GeO14Sc4Si3 in R-3m, rhombohedral
functional: r2SCAN meta-GGA
calculated density: 4.508 g/cm³
nearest-neighbor distance averaged over all atoms: 1.854 angstrom
a-axis lattice constant: 6.621 angstrom
cell length c: 16.32 angstrom
Si–neighbour distance averaged over the 6 closest atoms: 1.782 angstrom
Ge–neighbour distance averaged over the 6 closest atoms: 1.873 angstrom

Fe3Ni2Pt4 in Imm2, orthorhombic
functional: GGA-PBEsol
calculated density: 15.16 g/cm³
nearest-neighbor distance averaged over all atoms: 2.537 angstrom
a-axis lattice constant: 3.743 angstrom
b-axis length: 7.863 angstrom
cell length c: 7.928 angstrom
Fe–neighbour distance averaged over the 12 closest atoms: 2.614 angstrom

Ca2Ni6Cu3Ag in Imm2
functional: r2SCAN meta-GGA
calculated density: 7.047 g/cm³
nearest-neighbor distance averaged over all atoms: 2.500 angstrom
a-axis lattice constant: 4.956 angstrom
b-axis length: 8.091 angstrom
cell length c: 8.589 angstrom
Cu–neighbour distance averaged over the 6 closest atoms: 2.456 angstrom

Al3Co2Ir4Ni2Sc5 in Pm, monoclinic
functional: r2SCAN meta-GGA
calculated density: 9.146 g/cm³
nearest-neighbor distance averaged over all atoms: 2.641 angstrom
a-axis lattice constant: 7.581 angstrom
b-axis length: 4.381 angstrom
cell length c: 7.592 angstrom
conventional unit cell angle β: 109.4 °